transition-state theory on r²SCAN+rVV10 predicts that HfCl4 adsorbed on a full inhibitor layer of butanethiol (bound by BuSH → C4H9S* + ½ H2; 5.7 per nm²) on bare (0001) face of ruthenium (lateral cell area 1.57 nm², under 10 Pa of gas) (remark: not checked against measurements; with estimated vibrations) has a log₁₀ of the equilibrium fractional surface coverage of the undissociated molecule at 250 °C, reactions excluded of -9.8.